Calculated properties

tetragonal SrMg2Sn [P4/nmm, No. 129] | r2SCAN meta-GGA | DOS(E_F) (with SOC) 0.20 per eV per atom
Mn3Rh3Pt2 [Cmmm] | r2SCAN meta-GGA | DOS(E_F) (with SOC) 0.72 per eV per atom | E_coh with spin-orbit coupling 4.91 eV per atom
rhombohedral Li4PaHf3S8 [R-3m, No. 166] | r2SCAN meta-GGA | DOS(E_F) (with SOC) 0.30 per eV per atom
Y2RuPt [P4/mmm] | r2SCAN meta-GGA | DOS(E_F) (with SOC) 0.25 per eV per atom | E_coh with spin-orbit coupling 5.68 eV per atom
alpha-Ta5Si3 [I4/mcm] | r2SCAN meta-GGA | DOS(E_F) (with SOC) 0.35 per eV per atom | E_coh with spin-orbit coupling 7.12 eV per atom
Ba4Pd2Pt [I-42d] | r2SCAN meta-GGA | DOS(E_F) (with SOC) 0.46 per eV per atom
tetragonal Y2Pt4Ga3Sn [P-4m2, No. 115] | r2SCAN meta-GGA | DOS(E_F) (with SOC) 0.35 per eV per atom
tetragonal CoRh2Ir [I4/mmm, No. 139] | r2SCAN meta-GGA | DOS(E_F) (with SOC) 0.92 per eV per atom | E_coh with spin-orbit coupling 5.37 eV per atom
rhombohedral La8Sb4AsSe3 [R-3m, No. 166] | r²SCAN+rVV10 | DOS(E_F) (with SOC) 0.40 per eV per atom
cubic Ta3Zn3N [Fd-3m, No. 227] | r2SCAN meta-GGA | DOS(E_F) (with SOC) 0.49 per eV per atom | E_coh with spin-orbit coupling 5.09 eV per atom
Sr2Ca3LaTe6 [C2/m] | r²SCAN+rVV10 | DOS(E_F) (with SOC) 0.25 per eV per atom
orthorhombic HfTaGa [Ima2, No. 46] | r2SCAN meta-GGA | DOS(E_F) (with SOC) 0.35 per eV per atom
MgAu3Zn2 [P4/mmm] | r2SCAN meta-GGA | DOS(E_F) (with SOC) 0.23 per eV per atom
tetragonal TaNb5Pt2 [P-4m2, No. 115] | r2SCAN meta-GGA | DOS(E_F) (with SOC) 1.13 per eV per atom | E_coh with spin-orbit coupling 6.67 eV per atom
monoclinic RbCr5Te8 [C2/m, No. 12] | r²SCAN+rVV10 | DOS(E_F) (with SOC) 0.27 per eV per atom
triclinic Ta3Se8Br6 [P-1, No. 2] | r²SCAN+rVV10 | DOS(E_F) (with SOC) 0.06 per eV per atom
orthorhombic CaThGa3 [Cmcm, No. 63] | r2SCAN meta-GGA | DOS(E_F) (with SOC) 0.40 per eV per atom
hexagonal LaAgSn [P6_3/mmc, No. 194] | r2SCAN meta-GGA | DOS(E_F) (with SOC) 0.17 per eV per atom
Hf3TiZn4 [P4/mmm] | r2SCAN meta-GGA | DOS(E_F) (with SOC) 0.24 per eV per atom | E_coh with spin-orbit coupling 3.81 eV per atom
Co2SbAs [Pmmn] | r2SCAN meta-GGA | DOS(E_F) (with SOC) 0.51 per eV per atom
monoclinic TaFe6Al5 [P2/m, No. 10] | r2SCAN meta-GGA | DOS(E_F) (with SOC) 0.51 per eV per atom | E_coh with spin-orbit coupling 4.62 eV per atom
Ti3Ta3Sn2 [R32] | r2SCAN meta-GGA | DOS(E_F) (with SOC) 1.23 per eV per atom
PtCu4Zn4 [I4/mmm] | r2SCAN meta-GGA | DOS(E_F) (with SOC) 0.32 per eV per atom | E_coh with spin-orbit coupling 3.14 eV per atom
rhombohedral Ba6Pt2AgAu [R3, No. 146] | r2SCAN meta-GGA | DOS(E_F) (with SOC) 0.45 per eV per atom